rhombohedral MgMn$_{2}$SnO$_{6}$ (R3) was studied in PBEsol+DMFT at 600 K, where its magnetic ions' share of the states at the poorer edge of the gap by DMFT, taken as 0 if there is no gap or a wide band sets it equals 38 %.
monoclinic CuNbTe$_{2}$ (P2$_{1}$/m) was studied in r2SCAN+rVV10, where its volume equals 22.3 Å³/atom.
hexagonal YIr$_{3}$B$_{2}$ (P6/mmm) was studied in r²SCAN, where its density equals 14.23 g/cm³, its cohesive energy equals 7.07 eV/atom and its states at Fermi level equals 0.283 per eV per atom.
Within r²SCAN, orthorhombic In$_{2}$CrS$_{4}$ (Imma) is found to have a volume of 21.8 Å³/atom.
Within r²SCAN, orthorhombic Sc$_{2}$TeS$_{2}$ (Fddd) is found to have a volume of 24.4 Å³/atom.
monoclinic Mg$_{5}$SeS$_{4}$ (C2/m) was studied in r²SCAN, where its net moment equals 0.00 μB/atom.
orthorhombic LuMn$_{5}$Al$_{7}$ (Imm2) was studied in r²SCAN, where its largest atomic moment equals 3.40 μB, its magnetisation equals 0.00 T, its size of the spin polarisation at Fermi level equals 0.00 % and its lead of parallel spins over the best other order equals -81 meV per magnetic atom.
Within HSE, rhombohedral Mn$_{3}$GeO$_{6}$ (R3) (remark: the magnetic order is undecided) is found to have a net moment of 0.00 μB/atom.
Ag3KSe5Tm2 (No. 63) was studied in r2SCAN+rVV10, where its volume equals 24.6 Å³/atom.
Within r²SCAN, Sr2Mg3H10 (C2/m) is found to have a volume of 11.4 Å³/atom.
Within r2SCAN+rVV10, tetragonal AgAlGeTe$_{4}$ (I-4) is found to have a volume of 30.9 Å³/atom.
tetragonal LaScGe (I4/mmm) (ISPIN = 1) was studied in r²SCAN, where its energy of formation equals -0.80 eV/atom.
Within r²SCAN, the (110) facet of triclinic TiV$_{5}$ (P-1) is found to have a surface energy of 2.28 J/m2.
Within r²SCAN, the (10-17) surface of CaSn(BO3)2 (R-3) is found to have a surface energy of 1.05 J/m2.
Within r²SCAN, monoclinic MnIr$_{5}$ (P2/m) is found to have a net moment of 0.00 μB/atom.
chalcopyrite MgSnAs2 (I-42d) was studied in r²SCAN, where its net moment equals 0.00 μB/atom.
monoclinic Ba$_{6}$Au$_{3}$In (P2$_{1}$/m) was studied in r²SCAN, where its shear modulus equals 7 GPa and its Young's modulus equals 19 GPa.
The (211) facet of sulvanite (Cu$_{3}$VS$_{4}$) was studied in r2SCAN+rVV10 (remark: may be polar), where its surface energy equals 0.88 J/m2.
Cr2SiO4 (Fddd) (transition: Néel) was studied in r2SCAN fit to orders (remark: from a doubtful fit), where its mean-field Néel temperature by the fit to orders equals 1682 K, its Curie-Weiss temperature by the fit to orders equals -1682 K, its magnon bandwidth by the fit to orders equals 151 meV and its magnon speed by the fit to orders equals 60.9 km/s.
Within r²SCAN, the (133) facet of orthorhombic La$_{2}$Ni$_{4}$Zn$_{5}$ (Fmmm) (ISPIN = 1) is found to have a work function of 3.37 eV.
monoclinic Zn$_{3}$Te$_{2}$Se (Cc) was studied in r2SCAN+rVV10, where its energy of formation equals -0.62 eV/atom.
Within GW (G0W0 from r2SCAN), monoclinic Cd$_{2}$As$_{2}$O$_{7}$ (C2/c) is found to have a calculated band gap of 4.52 eV.
Within r²SCAN, the (100) facet of cubic MgPdTe (F-43m) is found to have a work function of 4.10 eV.
nevskite (BiSe) (P-3m1) was studied in r2SCAN+rVV10, where its energy of formation equals -0.36 eV/atom. Experimentally, it has a formation enthalpy of -46.1 kJ/mol (298.15 K).
YCuTe2 (P2/m) was studied in r²SCAN, where its shear modulus equals 22 GPa and its Young's modulus equals 57 GPa.
chalcopyrite MgSiAs$_{2}$ (I-42d) was studied in AFQMC on the volume (with the RPA's size correction), where its bulk modulus by AFQMC equals 68.2 GPa, its volume by AFQMC equals 23.32 Å³ per atom and its correction by AFQMC to the volume equals -0.3 %.
Within r²SCAN, orthorhombic NaCaVO$_{4}$ (Cmcm) is found to have a net moment of 0.00 μB/atom.
orthorhombic La$_{2}$InN (Cmcm) was studied in r²SCAN, where its density equals 6.91 g/cm³, its energy above competing phases equals 45 meV/atom, its cohesive energy equals 4.83 eV/atom and its states at Fermi level equals 0.56 per eV per atom.
Within r²SCAN, LaAg2Al3 (P6/mmm) is found to have a bulk modulus of 90 GPa.
ZrWO4 (P-1) was studied in r²SCAN, where its net moment equals 0.00 μB/atom.
Within PET-OMat corrected by r2SCAN, by classical dynamics at 300 K, orthorhombic GdScO$_{3}$ (Pnma) is found to have a linear thermal expansion at 300 K in dynamics under a potential corrected by DFT of 9.9 10⁻⁶/K.
The (10-12) facet of hexagonal Ti$_{4}$GeN$_{3}$ (P6$_{3}$/mmc) was studied in r²SCAN, where its work function equals 3.31 eV.